DFT results

amorphous Si3N4 with 4.3 NH2 and 4.3 NH per nm², bis(ethylcyclopentadienyl)ruthenium adsorbed on a full inhibitor layer of 2,2,6,6-tetramethyl-3,5-heptanedione (enol) (bound by Hthd + NH2* → C11H19O2* + NH3; 1.7 per nm²), less one molecule per cell,, 1.16 nm² cell / transition-state theory on ωB97M-V//r2SCAN+rVV10 (remark: not checked against measurements; crowded by its periodic images; one patch of a glass that a learned potential made; the reference layer relaxed to a lower form; the slab has a lower form; with estimated vibrations) / Arrhenius activation energy of molecular desorption (250 °C) 1.10 eV / log10 of the rate constant of molecular desorption in s⁻¹ (150 °C) 5.1 / log10 of the rate constant of molecular desorption in s⁻¹ (250 °C) 7.7 / log10 of the rate constant of molecular desorption in s⁻¹ (350 °C) 9.3
OH-terminated amorphous HfO2 (6.7 OH nm⁻²), H2O adsorbed on a full inhibitor layer of trimethoxy(propyl)silane (bound by Si(nPr)(OMe)3 + H* → SiC5H13O2* + CH4O; 2.5 per nm²), A = 1.19 nm² per cell / transition-state theory on rev-vdW-DF2//r2SCAN+rVV10 (remark: r2SCAN+rVV10 missed its lab check on layers' densities and losses; one patch of a glass that a learned potential made) / Arrhenius activation energy of molecular desorption (250 °C) 0.44 eV / log10 of the rate constant of molecular desorption in s⁻¹ (150 °C) 10.7 / log10 of the rate constant of molecular desorption in s⁻¹ (250 °C) 11.8 / log10 of the rate constant of molecular desorption in s⁻¹ (350 °C) 12.4 / log10 of the rate constant of molecular desorption in s⁻¹ (450 °C) 12.9
bare W(110) slab, MoCl5 adsorbed, A = 1.13 nm² per cell / transition-state theory on optB88-vdW//r2SCAN+rVV10 (remark: not checked against measurements; a lower, reacted state exists) / Arrhenius activation energy of molecular desorption (250 °C) 5.94 eV / log10 of the rate constant of molecular desorption in s⁻¹ (150 °C) -52.5 / log10 of the rate constant of molecular desorption in s⁻¹ (250 °C) -39.0 / log10 of the rate constant of molecular desorption in s⁻¹ (350 °C) -29.8 / log10 of the rate constant of molecular desorption in s⁻¹ (450 °C) -23.2
amorphous SiO2 with 4.1 OH per nm², tetrakis(dimethylamido)hafnium adsorbed on a full inhibitor layer of butanoic acid (bound by nPrCOOH + OH* → C4H7O2* + H2O; 3.4 per nm²), 1.45 nm² cell / transition-state theory on ωB97M-V//r2SCAN+rVV10 (remark: not checked against measurements; one patch of a glass that a learned potential made; the slab has a lower form; with estimated vibrations) / Arrhenius activation energy of molecular desorption (250 °C) 0.86 eV / log10 of the rate constant of molecular desorption in s⁻¹ (150 °C) 8.8 / log10 of the rate constant of molecular desorption in s⁻¹ (250 °C) 10.8 / log10 of the rate constant of molecular desorption in s⁻¹ (350 °C) 12.1
bare Mo(110) slab, dicarbonyl(methylcyclopentadienyl)(nitrosyl)molybdenum adsorbed on a full inhibitor layer of bis(dimethylamino)dimethylsilane (bound by SiMe2(NMe2)2 → SiC6H17N2* + ½ H2; 2.0 per nm²), A = 1.54 nm² per cell / transition-state theory on r2SCAN+rVV10 (remark: not checked against measurements; with estimated vibrations) / Arrhenius activation energy of molecular desorption (250 °C) 0.59 eV / log10 of the prefactor of molecular desorption in s⁻¹ (250 °C) 17.9 / log10 of the rate constant of molecular desorption in s⁻¹ (150 °C) 10.8 / log10 of the rate constant of molecular desorption in s⁻¹ (250 °C) 12.2 / log10 of the rate constant of molecular desorption in s⁻¹ (350 °C) 13.1
bare Ru(0001) slab, bis(cyclopentadienyl)ruthenium adsorbed, A = 1.01 nm² per cell / transition-state theory on rev-vdW-DF2//r2SCAN+rVV10 (remark: this method missed its lab check on desorption; crowded by its periodic images; the adsorbed molecule has a nearly broken bond) / Arrhenius activation energy of molecular desorption (250 °C) 2.34 eV / log10 of the rate constant of molecular desorption in s⁻¹ (150 °C) -11.3 / log10 of the rate constant of molecular desorption in s⁻¹ (250 °C) -5.9 / log10 of the rate constant of molecular desorption in s⁻¹ (350 °C) -2.3 / log10 of the rate constant of molecular desorption in s⁻¹ (450 °C) 0.3
Si0.5Ge0.5(100)-p(2×2) (bare surface, buckled dimers), Si2H6 adsorbed, A = 1.22 nm² per cell / transition-state theory on HSE06-D3(BJ)//r2SCAN+rVV10 (remark: not checked against measurements; one random arrangement of the alloy) / Arrhenius activation energy of molecular desorption (250 °C) 0.73 eV / log10 of the rate constant of molecular desorption in s⁻¹ (150 °C) 7.1 / log10 of the rate constant of molecular desorption in s⁻¹ (250 °C) 8.8 / log10 of the rate constant of molecular desorption in s⁻¹ (350 °C) 9.9 / log10 of the rate constant of molecular desorption in s⁻¹ (450 °C) 10.7
amorphous WO3 with 4.1 OH/nm² (model of the native oxide on W), MoCl5 adsorbed on a full inhibitor layer of butanethiol (bound by BuSH + OH* → C4H9S* + H2O; 4.1 per nm²), A = 1.46 nm² per cell / transition-state theory on optB88-vdW//r2SCAN+rVV10 (remark: not checked against measurements; one patch of a glass that a learned potential made; with estimated vibrations) / Arrhenius activation energy of molecular desorption (400 °C) 0.71 eV / log10 of the rate constant of molecular desorption in s⁻¹ (250 °C) 9.7 / log10 of the rate constant of molecular desorption in s⁻¹ (400 °C) 11.2 / log10 of the rate constant of molecular desorption in s⁻¹ (550 °C) 12.2
clean TiN(100), tetrakis(dimethylamido)hafnium adsorbed on a full inhibitor layer of bis(dimethylamino)dimethylsilane (bound by SiMe2(NMe2)2 → SiC4H12N* + C2H6N*; 1.1 per nm²), less one molecule per cell,, A = 1.78 nm² per cell / transition-state theory on rev-vdW-DF2//r2SCAN+rVV10 (remark: not checked against measurements; with estimated vibrations) / Arrhenius activation energy of molecular desorption (250 °C) 2.58 eV / log10 of the rate constant of molecular desorption in s⁻¹ (150 °C) -6.4 / log10 of the rate constant of molecular desorption in s⁻¹ (250 °C) -0.5 / log10 of the rate constant of molecular desorption in s⁻¹ (350 °C) 3.5
amorphous MoO3 with an OH density of 4.1 nm⁻², as a model of native Mo oxide, tricarbonyl(2,3-dimethylbutadiene)ruthenium adsorbed, A = 1.46 nm² per cell / transition-state theory on optB88-vdW//r2SCAN+rVV10 (remark: not checked against measurements; an electron probably moves on adsorption; one patch of a glass that a learned potential made) / Arrhenius activation energy of molecular desorption (250 °C) 1.03 eV / log10 of the rate constant of molecular desorption in s⁻¹ (150 °C) 6.3 / log10 of the rate constant of molecular desorption in s⁻¹ (250 °C) 8.7 / log10 of the rate constant of molecular desorption in s⁻¹ (350 °C) 10.2 / log10 of the rate constant of molecular desorption in s⁻¹ (450 °C) 11.4
amorphous Al2O3 with 7.2 OH per nm², WCl5 adsorbed on a full inhibitor layer of acetic acid (bound by AcOH + OH* → C2H3O2* + H2O; 5.4 per nm²), less one molecule per cell,, 1.11 nm² cell / transition-state theory on optB88-vdW//r2SCAN+rVV10 (remark: not checked against measurements; one patch of a glass that a learned potential made; the reference layer relaxed to a lower form; the slab has a lower form; with estimated vibrations) / Arrhenius activation energy of molecular desorption (400 °C) 1.53 eV / log10 of the rate constant of molecular desorption in s⁻¹ (250 °C) 3.3 / log10 of the rate constant of molecular desorption in s⁻¹ (400 °C) 6.7 / log10 of the rate constant of molecular desorption in s⁻¹ (550 °C) 8.7
bare Cu(111) slab, HfCl4 adsorbed on a full inhibitor layer of trichloro(propyl)silane (bound by Si(nPr)Cl3 → SiC3H7Cl2* + Cl*; 2.0 per nm²), less one molecule per cell,, A = 1.48 nm² per cell / transition-state theory on r2SCAN+rVV10 (remark: not checked against measurements; with estimated vibrations) / Arrhenius activation energy of molecular desorption (250 °C) 1.45 eV / log10 of the prefactor of molecular desorption in s⁻¹ (250 °C) 16.8 / log10 of the rate constant of molecular desorption in s⁻¹ (150 °C) -0.5 / log10 of the rate constant of molecular desorption in s⁻¹ (250 °C) 2.9 / log10 of the rate constant of molecular desorption in s⁻¹ (350 °C) 5.1